Within RPBE//r2SCAN+rVV10, the etch step (*O)SiF3 + FNO(g) → *ONO + SiF4(g) (FNO breaking the last Si-O back bond; once the site has reacted with 2 HF) on amorphous SiO₂ with a surface F coverage of 4.1 nm⁻² (scission of the 1.60 Å bond at the Si with starting bonds Si-F 1.56, 1.57, 1.57 Å and Si-O 1.60 Å, in-plane cell area 1.45 nm²) (remark: r2SCAN+rVV10 missed its lab check on barriers; a better way to the gas may need less; a lower path may exist; one patch of a glass that a learned potential made; one site of one small amorphous model; the surface is metastable, as it has a lower form) is found to have an overall energy barrier (largest increase from any state to a subsequent one, including desorption) of 1.22 eV.